First-principles data

a-SiO2 (4.1 OH/nm²), reaction O-H* + ZnEt2 → O-ZnEt* + C2H6 (ZnEt2 = diethylzinc) at a full inhibitor layer of (dimethylamino)trimethylsilane (bound by SiMe3(NMe2) + H* → SiC3H9* + C2H7N; 2.8 per nm²), less one molecule per cell,, 1.45 nm² surface unit cell, gas-phase pressure of 10 Pa
functional: transition-state theory on rev-vdW-DF2//r2SCAN+rVV10
remark: not checked against measurements; one patch of a glass that a learned potential made; the slab has a lower form; with estimated vibrations
log10 of the net rate per site in s⁻¹, ignoring competing reactions (150 °C): -4.4
log10 of the net rate per site in s⁻¹, ignoring competing reactions (250 °C): -3.7
log10 of the net rate per site in s⁻¹, ignoring competing reactions (350 °C): -3.2

IrO(acac)* → Ir(acac)* + O* on the Ir(211) surface, acac: acetylacetonate
functional: optB88-vdW//rev-vdW-DF2
remark: this method puts whole depositions too far uphill
reaction energy (each species adsorbed separately): -0.40 eV

RuSi(110) (CsCl prototype, Ru/Si termination) with Ti on one Si site 4.2 Å deep
functional: rev-vdW-DF2
remark: this method missed its lab check on pure metals
substitution energy (Ti taken from solid Ti, Si returned to solid Si): -0.99 eV

zinc blende Ga0.75Sc0.25N doped with 2.08% Gd on the cation sites, zero stress, one Ga35Sc12GdN48 special quasirandom structure (SQS)
functional: LDA
remark: not checked against measurements
energy relative to the wurtzite phase: 53.7 meV per formula unit

solid W(C11H14)(CO)3 (C11H14 has SMILES CC1Cc2ccccc2C1C), molecular crystal, space group P212121, 4 formula units per primitive cell, hypothetical packing copied from the Cr analogue
functional: rev-vdW-DF2
density: 2.079 g/cm³
shortest lattice constant: 7.422 Å
middle lattice constant: 9.882 Å
longest lattice constant: 18.038 Å

Mo(N(CH3)2)3(NH) adsorbed on Mo/N-terminated β-Mo2N(001)
functional: r2SCAN+rVV10//rev-vdW-DF2
remark: the same calculation in rev-vdW-DF2 missed its lab check
formation energy (against Mo(s), CH4(g), NH3(g) and H2(g)): 2.61 eV

a-Al2O3 (7.2 OH/nm²), reaction OH* + Hthd → thd* + H2O (Hthd = 2,2,6,6-tetramethyl-3,5-heptanedione (enol)), 2.22 nm² surface unit cell, gas-phase pressure of 10 Pa
functional: transition-state theory on HSE06-D3(BJ)//r2SCAN+rVV10
remark: r2SCAN+rVV10 missed its lab check on sticking probabilities; one patch of a glass that a learned potential made; the slab has a lower form
log10 of the net rate per site in s⁻¹, ignoring competing reactions (150 °C): 4.2
log10 of the net rate per site in s⁻¹, ignoring competing reactions (250 °C): 4.1
log10 of the net rate per site in s⁻¹, ignoring competing reactions (350 °C): 3.4
log10 of the net rate per site in s⁻¹, ignoring competing reactions (450 °C): 2.7

Ca-doped polar orthorhombic HfO2 (Pca2₁) with Ca on 3.12% of cation sites and charge-compensating vacancies on 1.56% of O sites, single-domain (001) epitaxial film at 0% in-plane biaxial strain, single Hf31CaO63 SQS, 1 ∥ long axis, 3 ∥ polarization defined relative to the fluorite phase
functional: r2SCAN+rVV10
remark: not checked against measurements
elastic constant C44: 93 GPa
elastic constant C55: 90 GPa
elastic constant C66: 128 GPa

cubic zinc-blende Zn0.67Mg0.33O with Ge substituted on 2.08% of the cation sites and 2.08% of the cation sites left vacant for charge compensation, zero stress, one Zn30Mg16GeO48 special quasirandom structure (SQS)
functional: r²SCAN
remark: not checked against measurements
lattice constant a: 4.557 Å

CH2CHOH adsorbed on Cu(111)
functional: optB88-vdW//rev-vdW-DF2
remark: the same calculation in rev-vdW-DF2 missed its lab check on binding energies
harmonic free energy of adsorption at 10 Pa (200 °C): 0.66 eV
harmonic free energy of adsorption at 10 Pa (300 °C): 0.89 eV
harmonic free energy of adsorption at 10 Pa (400 °C): 1.12 eV

2H-WSe2, zirconium substituting for tungsten
functional: r2SCAN+rVV10 with HSE06 band edges
remark: such peaks were too low in GaN
emission peak if radiative (hole capture at charge -2): 0.75 eV

Al(C2H5)Cl2* dissociation to Al(C2H5)Cl* + Cl* on the RhAl(110) surface exposing both Al and Rh
functional: rev-vdW-DF2
remark: this method missed its lab check
activation barrier from the adsorbed reactant: 0.10 eV
energy of the transition state relative to the gas-phase reactant: -1.84 eV

reaction Si2H6* → 2 SiH3* on Si-terminated CoSi2(111) precovered with 1.8 PF3 per nm², lateral cell area: 1.12 nm²
functional: optB88-vdW//rev-vdW-DF2
remark: not checked against measurements
reaction energy (each species adsorbed separately): -1.10 eV

substitutional fluorine impurity (F_O) in amorphous In-Ga-Zn-O of composition In:Ga:Zn = 3:1:2, O site with original O–In bond lengths of 2.10, 2.18, 2.21 and 2.27 Å, EF at the CBM, referenced to ½F2 and ½O2
functional: HSE06
remark: a learned potential made the glass; not checked against measurements; one site in one model; in a larger cell the conduction band may take its electrons; includes a lasting rearrangement of the glass
formation energy (charge -1): 1.45 eV

diamond cubic Si, zinc on a lattice site, ground-state structure at each charge state q
functional: HSE06
remark: the spin is unsure
change in formation energy at a hydrostatic volume change of -1.5% (charge 0): 32 meV
change in formation energy at a hydrostatic volume change of +1.5% (charge 0): -35 meV
change in formation energy at -2% biaxial strain in the (001) plane in the most favourable orientation (charge 0): -110 meV
change in formation energy at +2% biaxial strain in the (001) plane in the most favourable orientation (charge 0): -140 meV
change in formation energy at -1% strain under uniaxial stress along [110] in the most favourable orientation (charge 0): -21 meV
change in formation energy at +1% strain under uniaxial stress along [110] in the most favourable orientation (charge 0): -65 meV

H⁺ fragment ion production via e⁻ + ZrHF → ZrF + H⁺ + 2e⁻ in the gas phase
functional: PBE0-D3(BJ)//ωB97X-D3(BJ)
remark: not checked against measurements; a ground state's spin is unsure
thermochemical threshold energy at 0 K: 16.77 eV